Simulation summary

- LiVO(CO3) (No. 14): r²SCAN+U electric field gradient Vzz at Li 0.068 ×10²¹ V/m², quadrupole asymmetry parameter for lithium 0.79, magnitude of the Li quadrupole coupling constant 0.066 MHz, frequency of the uppermost Li NQR line 0.036 MHz, electric field gradient Vzz at V -7.33 ×10²¹ V/m², quadrupole asymmetry parameter for vanadium 0.43
- Y2Cr4Al3C3 (No. 15): r²SCAN electric field gradient Vzz at Y -2.57 ×10²¹ V/m², quadrupole asymmetry parameter for yttrium 0.66
- PtSnSe (No. 29): r²SCAN electric field gradient Vzz at Sn 20.6 ×10²¹ V/m², quadrupole asymmetry parameter for tin 0.04, electric field gradient Vzz at Se -4.35 ×10²¹ V/m², quadrupole asymmetry parameter for selenium 0.36
- Rb2HgSnTe4 (No. 121): r²SCAN+rVV10 electric field gradient Vzz at Te -45.6 ×10²¹ V/m², quadrupole asymmetry parameter for tellurium 1